## O_i defect in amorphous In-Zn oxide, cation ratio In:Zn = 1:1, at a site where it rests at charge 0 as a peroxide ion, with O bonded to Zn at 1.99 Å, Zn at 2.16 Å, In at 2.21 Å, and O bonded to Zn at 2.12 Å, Zn at 2.19 Å, In at 2.30 Å
r2SCAN meta-GGA results
remark: a learned potential made the glass; not checked against measurements, and a related check on crystals missed; the RPA puts such levels lower in energy; one site in one model; includes a lasting rearrangement of the glass
transition level below conduction band (0/-2): 0.44 eV

## a-GaZnO (Ga:Zn = 5:1), Ga atom (with a share of the trapped electrons; neighbours O at 1.90, 1.95 and 1.96 Å; nearest metal Ga at 2.57 Å; 1.74 Å from the defect) at an O vacancy holding one H (charge -1; as H on metal; the missing O was bonded to 3 Ga; nearest metals Ga at 1.6 Å, Ga at 1.7 Å, Ga at 2.2 Å, Ga at 3.2 Å and Ga at 3.3 Å)
HSE06 on r2SCAN geometries results
remark: such values missed their lab check; a learned potential made the glass; metals trap two of the electrons
quadrupole coupling C_Q of ⁷¹Ga: -21.2 MHz
field-gradient asymmetry η: 0.31

## IGZO (ZnInGaO4) (R3m), Fe at the Ga position (Fe_Ga), ordered model, charge +1, 4 unpaired electrons, no free-carrier scattering, 1e20 defects/cm³
r2SCAN + T-matrix and Boltzmann transport results
remark: this method missed its lab check on dopants that give free carriers; leaves out scattering by the defect's spin or reorientation; the change in the bonds probably reaches beyond the atoms calculated; the real, disordered material conducts heat much less well
mean phonon-defect scattering rate from the mass change alone (1.5 THz): 0.021 ns⁻¹

## Zn0.67Mg0.33O (wurtzite), Al content 8.33% of cation sites, compensating cation vacancies 4.17% of cation sites, stress-free, one quasi-random Zn26Mg16Al4O48 cell, uniform polarization reversal through the layered hexagonal structure
DFT-LDA results
remark: the same calculation in r2SCAN+rVV10 missed its lab check; real films switch at far lower fields
intrinsic coercive field from the path's steepest slope (forward): 6.2 MV/cm
intrinsic coercive field from the path's steepest slope (backward): 6.7 MV/cm

## the aqueous cleavage of the Al-P bond of AlCl2(H2O)-PH2 (a cluster model of AlP) by acid hydrolysis with H3O⁺, 3 further explicit waters, etchant at 1 mol/L, hydrolysis
ωB97M-V/SMD//B3LYP-D4 results
remark: this method missed its lab check; the metal has fewer neighbors than in many solids, so may react far more easily than its film; the metal may hold too few waters; ωB97M-V's barriers on metals are below measured ones
gas-phase electronic part of the Gibbs energy barrier at 25 °C: -38.9 kJ/mol
continuum solvation part of the Gibbs energy barrier at 25 °C: 24.1 kJ/mol
zero-point part of the Gibbs energy barrier at 25 °C: 1.1 kJ/mol
thermal enthalpy part of the Gibbs energy barrier at 25 °C: -5.2 kJ/mol
entropic (-TΔS) part of the Gibbs energy barrier at 25 °C: 64.9 kJ/mol

## α-aluminum(III) oxide (R-3c), Mg at the Al position complexed with Zr at the Al position (Mg_Al–Zr_Al), charge +1, spin 1/2, about C1 symmetry, nucleus: O with 4 Al at 1.89 to 2.07 Å, 2.37 Å from the atom with the most spin
r2SCAN on HSE06 geometries results
remark: in a test radical the isotropic part was over 25% off the all-electron value
isotropic ¹⁷O hyperfine coupling a: -47.4 MHz
axial ¹⁷O hyperfine coupling b (A∥ = a + 2b): -48.1 MHz

## amorphous indium gallium zinc oxide with an atomic ratio of In:Ga:Zn = 1:3:2, O atom (bonded to 1 In, 1 Ga and 1 Zn; to 1 In, 2 Ga and 1 Zn without the defect; 2.73 Å from the defect) at an O vacancy with one H 2.6 Å away (charge -1; as H on metal; the missing O was bonded to 1 Ga and 3 Zn; the metals nearest to the vacant site are Ga at 1.5 Å, Zn at 1.7 Å, Zn at 1.8 Å, Zn at 3.0 Å and Ga at 3.3 Å)
r2SCAN meta-GGA results
remark: not checked against measurements; a learned potential made the glass; metals trap two of the electrons, and in HSE06 such forms are almost never as stable as charge +1; without the cell's charged background, about 0.2 eV higher per unit of positive charge; with the core hole its sign may differ
initial-state O 1s binding-energy shift (relative to its element's mean in the defect-free film): -0.49 eV
initial-state O 1s binding-energy shift (relative to the same atom without the defect): -0.17 eV

## α-germanium, Si–vacancy pair (Si_Ge–V_Ge), net spin 2 μB at charge -2 and 1 μB at charge -3
HSE06 + one-dimensional multiphonon theory results
remark: the spin is unsure; the pair isn't bound at some charges; depends on the cell's size; from an extrapolated curve; other routes probably dominate; such values missed their lab check badly, and real capture can be far faster
direct multiphonon capture cross-section at 300 K (electron capture at charge -2): 4.8e-18 cm²
direct multiphonon capture cross-section at 150 K (electron capture at charge -2): 1.4e-19 cm²
direct multiphonon capture cross-section at 450 K (electron capture at charge -2): 2.1e-17 cm²
direct multiphonon capture coefficient at 300 K (electron capture at charge -2): 1.2e-10 cm³/s
activation energy of the capture cross-section near 300 K (electron capture at charge -2): 0.11 eV

## initially bare anatase TiO2(001) after replacing 5.5 O per nm² with S, 1.28 nm² cell
r2SCAN+rVV10 results
remark: the starting surface has a lower form
mean Bader charge (added S bonded to 2 Ti): -0.90 e
mean S-Ti bond length (added S bonded to 2 Ti): 2.312 Å

## (101) surface of α-cristobalite SiO2 with 4.9 NH2 groups per nm², band of the antisymmetric N-H stretch of weakly hydrogen-bonded NH2 bonded to Si (2 modes per cell) at the reacting site after the step N-H* + HfCl4 → N-HfCl3* + HCl, 1.6 nm² cell
r2SCAN+rVV10 results
remark: such values missed their lab check in r2SCAN+rVV10; one of several forms of this termination; the product may have lower forms; rough for a hydrogen-bonded group
anharmonic wavenumber (Morse estimate): 3426 cm-1

## protonolysis reaction RhF6 + HN(CH3)2 → Rh(N(CH3)2)F5 + HF in the gas phase
transition-state theory with Eckart tunneling on ωB97M-V//ωB97X-D3(BJ) results
remark: this method missed its lab check on rates; in ωB97M-V at 300 °C it's limited by collisions, so only an upper bound; needs a change of spin, so may be far slower; overstated, as the saddle lies below the reactants
log10 of the rate constant in cm³ molecule⁻¹ s⁻¹ (100 °C, quartet path, high-pressure limit): -9.4
log10 of the rate constant in cm³ molecule⁻¹ s⁻¹ (200 °C, quartet path, high-pressure limit): -9.4
log10 of the rate constant in cm³ molecule⁻¹ s⁻¹ (300 °C, quartet path, high-pressure limit): -9.3
log10 of the rate constant in cm³ molecule⁻¹ s⁻¹ (400 °C, quartet path, high-pressure limit): -9.3

## Mo(N(CH3)2)4* → Mo(N(CH3)2)3* + N(CH3)2* on Si-precovered Mo(110) (11.4 Si nm⁻²), 1.75 nm² cell
harmonic transition-state theory on RPBE//rev-vdW-DF2 results
remark: the surface itself rearranges; DFT didn't follow the whole path; may be too fast, as any rise to the separated fragments isn't counted
log10 of the reaction probability per collision from the gas (300 °C): -16.7

## bare monoclinic-phase HfO2 (001) substrate, C atom (bonded to 3 H and C; 2.1 Å above the adsorbate-free surface's top heavy atom; one of 2 alike) of intact adsorbed AlEt3, coverage 0.95 per nm²
r2SCAN ΔSCF on r2SCAN+rVV10 geometries results
remark: its lab check passed, but had no case like this; the surface is metastable, as it has a lower form; at best metastable, as a reacted form is lower
core-level C 1s binding energy (from the vacuum level of the adsorbate-free surface, calibrated to one measured line): 289.76 eV

## Rh(acac)(CO)2 coadsorbed with preadsorbed Al (11.4 per nm²) on Rh(111), 1.57 nm² cell, acac: acetylacetonate
r2SCAN+rVV10//rev-vdW-DF2 results
remark: the same calculation in rev-vdW-DF2 missed its lab check on clean surfaces; the surface itself rearranges; a bond is so stretched that an adsorbate may be little more than its pieces; it may split as it lands; the layer has a lower arrangement that the search missed; the search may have missed a lower arrangement of the layer; the slab's lower magnetic state isn't used; it binds differently on the clean surface
change in adsorption energy from the clean surface (positive if weaker): -0.70 eV

## the aqueous cleavage of the In-N bond of In(OH)F(H2O)-NHIn(OH)2(H2O) (a cluster model of InN) by H3PO4, 3 further explicit waters, etchant at 1 mol/L, a path on which the metal first binds the new group
PBE0-D3(BJ)/SMD//B3LYP-D4 results
remark: this method missed its lab check; includes the metal's uptake of water; the metal may hold too few waters; forms with a further bridge, which can be much lower, were left out
Gibbs energy of the reactant complex relative to the separated reactants (25 °C): -73.2 kJ/mol
Gibbs energy of the first transition state relative to the separated reactants (In-O forms, 25 °C): -47.2 kJ/mol
Gibbs energy of the intermediate relative to the separated reactants (with the bond whole and a new group other than water on the metal, 25 °C): -85.3 kJ/mol
Gibbs energy of the second transition state relative to the separated reactants (In-N breaks and H transfer, 25 °C): -12.4 kJ/mol
Gibbs energy of the product complex relative to the separated reactants (25 °C): -103.8 kJ/mol

## amorphous indium gallium zinc oxide with an atomic ratio of In:Ga:Zn = 1:2:1, O atom (neighbours Ga at 1.82 Å (which has 4 O), Zn at 2.03 Å (4 O), In at 2.11 Å (6 O)), defect-free, quenched sample 8, 1 eV broadening, energy scale calibrated to ZnO's measured peak
r2SCAN with half a core hole results
remark: such values missed their lab check; a learned potential made the glass
onset of the O K-edge absorption (where the cross-section reaches 0.25 Mb): 531.84 eV
centroid of the O K-edge absorption (over 528 to 548 eV): 538.75 eV
peak energy of the O K-edge absorption (1st of 3 peaks): 533.7 eV
peak energy of the O K-edge absorption (2nd of 3 peaks): 537.9 eV
peak energy of the O K-edge absorption (3rd of 3 peaks): 542.9 eV

## a-InZnO (In:Zn = 1:2), Zn atom (bonded to 5 O; to 4 O without the defect; 3.31 Å from the defect) at interstitial H (charge +1; as a hydroxyl; nearest metals Zn at 2.4 Å, Zn at 2.4 Å, Zn at 2.5 Å, Zn at 2.6 Å and In at 2.6 Å)
HSE06 on r2SCAN geometries results
remark: such values missed their lab check; a learned potential made the glass
quadrupole coupling C_Q of ⁶⁷Zn: -22.1 MHz

## surface step SiH3N(CH3)2* → N(CH3)2* + SiH3* on Si-terminated C54-TiSi2(111) with a preadsorbed C6H6 coverage of 1.7 nm⁻², 1.82 nm² cell
harmonic transition-state theory on RPBE//rev-vdW-DF2 results
remark: the barrier may be too high, as the path starts above the reactants' lowest state; any barrier to entering the layer is left out; may be too fast, as any rise to the separated fragments isn't counted
log10 of the reaction probability per collision from the gas (300 °C, if the layer doesn't block it): -8.7

## CHOH* → COH* + H*, Al/Cu-terminated θ-CuAl2(101)
rev-vdW-DF2 results
remark: not checked against measurements
reaction energy (each species adsorbed separately): 0.46 eV

## reaction of H3PO4 with MoO2(OH)–OMoO2OH (model compound for MoO3) that cleaves the Mo–O linkage in aqueous solution, 3 further explicit waters, etchant at 1 mol/L, a path on which the metal first binds the new group
LC-ωPBE-D3(BJ)/SMD//B3LYP-D4 results
remark: this method missed its lab check; includes the metal's uptake of water; the metal may hold too few waters; forms with a further bridge, which can be much lower, were left out
Gibbs energy of the first transition state relative to the separated reactants (Mo-O forms and H transfer, 25 °C): 15.2 kJ/mol
Gibbs energy of the intermediate relative to the separated reactants (with the bond whole and a new group other than water on the metal, 25 °C): -18.4 kJ/mol
Gibbs energy of the second transition state relative to the separated reactants (Mo-O breaks, 25 °C): 16.3 kJ/mol
Gibbs energy of the product complex relative to the separated reactants (25 °C): -4.1 kJ/mol

## the aqueous cleavage of the Zr-N bond of ZrF3-NHZr(OH)3 (a cluster model of the oxidised surface of a nitride of Zr) by water, 3 further explicit waters, in pure water, hydrolysis
LC-ωPBE-D3(BJ)/SMD//B3LYP-D4 results
remark: this method missed its lab check; the metal has fewer neighbors than in many solids, so may react far more easily than its film; the metal may hold too few waters; ωB97M-V's barriers on metals are below measured ones; forms with a further bridge, which can be much lower, were left out
Gibbs energy barrier at 25 °C (largest rise from the reactants or any minimum reached first): 61.1 kJ/mol
log10 of the Eyring rate per bond in s⁻¹ (25 °C, in pure water): 2.1

## gaseous InF(NH2), name: amidofluoroindium
binary-encounter-Bethe (BEB) theory on G0W0 levels//ωB97X-D3(BJ) results
remark: this method missed its lab check
peak total electron-impact ionization cross section: 8.39 Å²

## Sb adatom on bare InP(110), unreacted with the surface
r2SCAN+rVV10 results
remark: this method missed its lab check
binding energy against the free atom (positive if bound): 2.02 eV

## amorphous phase of ZnSnO3, reaction Zn-O + NH3 → Zn-NH2 + H-O of one molecule with one Zn-O bond, at one 2.1 Å bond picked as typical, with the attacked Zn bonded to 6 O, and the leaving O to 3 Zn and 1 Sn at angles of 89°, 107° and 148° to the bond, in the product
r2SCAN+rVV10 results
remark: a learned potential made the glass; other bonds change too
distance from the attacked Zn to the leaving O: 3.00 Å
distance from the attacked Zn to the molecule's N: 2.03 Å
distance from the molecule's N to the transferred H: 2.37 Å
distance from the leaving O to the transferred H: 1.03 Å